DFT results

With the RPA on two polymorphs (on r²SCAN's orbitals), we obtain for CaBi₂ (space group C2/m) an energy above the other structure by the RPA of 142 meV per atom.